* BaZnSn3 (I4mm): r2SCAN meta-GGA resistivity–mean free path product along the worst axis 85.8 ×10⁻¹⁶ Ω m²